DFT results

When Al2GaInP4 (#1) is calculated with DFT-LDA, the energy relative to the Pm order with 62% unlike pairs is -0.014 meV/atom. We ran PBE+D3(BJ) on As2In4NP (#6) (Pm order with 46% unlike pairs) (remark: doubtful: it includes the strain energy of another functional's geometry) and found that its energy relative to the Pm order with 62% unlike pairs is 21.19 meV/atom. When AsGa2In2P2Sb (#8) is calculated with GGA-PBEsol, the energy relative to the Pm order with 62% unlike pairs is 17.05 meV/atom. When In2GaAlP2As2 (Cm) is calculated with PBE+D3(BJ) (remark: doubtful: it includes the strain energy of another functional's geometry), the energy relative to the Pm order with 62% unlike pairs is 5.724 meV/atom.